With RPBE on r2SCAN geometries, we obtain for slip by [100] on (001) in ZrSi2 in Cmcm (between atomic planes 1.83 Å apart, axes c < a < b) (remark: not checked against measurements) an unstable stacking fault energy γ$_{usf}$ with relaxation only normal to the slip plane of 1785 mJ/m².

Calculations on glide on (111) with slip vector 1/6[11-2] in cadmium selenide (CdSe) in F-43m (twinning-type slip in the glide set, adjacent to an intrinsic stacking fault) with LDA on r2SCAN geometries (remark: not checked against measurements) yield an unstable stacking fault energy γ$_{usf}$ relative to the perfect crystal, relaxed only along the fault normal of 672 mJ/m² and a total fault energy after complete slip with respect to the perfect lattice (normal relaxation only) of 9.2 mJ/m².